crystal, symmetry, method, N(E) within ~0.4 eV of EF [states/eV per atom], electron spin polarization in an energy window around EF [%], largest on-site spin moment [Bohr magnetons]
Mn6Al19Ga, No. 8, HSE06, 0.318, -14.22, 3.159